Cs$_{2}$CuMnI$_{5}$Cl (space group Fmm2)
functional: r2SCAN
enthalpy of formation: -1.2 eV/atom

Mg$_{3}$BeCd$_{2}$Se$_{6}$ (space group P1)
functional: SCAN
remark: doubtful: it includes the strain energy of another functional's geometry
enthalpy of formation: -1.1 eV/atom

Ti4TaRu5 (space group P4/mmm)
functional: vdW-DF3-opt2
remark: doubtful: it includes the strain energy of another functional's geometry
enthalpy of formation: -0.7 eV/atom

BaNiGa$_{2}$ (space group Cmcm)
functional: HSE06
remark: doubtful: it includes the strain energy of another functional's geometry
enthalpy of formation: -0.5 eV/atom

Zr4MoC4 (space group I4/m)
functional: PBEsol
enthalpy of formation: -0.7 eV/atom

HfO$_{2}$ (hafnium oxide) (space group Pbcn)
functional: PBEsol
enthalpy of formation: -3.6 eV/atom
measured: HfO2 (phase not stated): formation enthalpy = -271 kcal/mol (298 K)

LaAg$_{3}$Sb$_{2}$ (space group P$\bar{3}$m1)
functional: PBEsol+D3
remark: doubtful: it includes the strain energy of another functional's geometry
enthalpy of formation: -0.4 eV/atom

ZrTi6Sn2Si2 (space group R3m)
functional: OFR2
enthalpy of formation: -0.5 eV/atom

Sc$_{6}$TeO$_{12}$ (space group R$\bar{3}$)
functional: MACE-MPA-0+D3(BJ) (machine-learned potential)
enthalpy of formation: -3.3 eV/atom

MgYAgAu (space group I4/mmm)
functional: r2SCAN+SOC
enthalpy of formation: -0.5 eV/atom

K$_{2}$OsO$_{2}$F$_{4}$ (space group C2/m)
functional: LDA
remark: doubtful: it includes the strain energy of another functional's geometry
enthalpy of formation: -2.2 eV/atom

RuNi$_{4}$Si$_{10}$ (space group R$\bar{3}$m)
functional: r2SCAN
enthalpy of formation: -0.4 eV/atom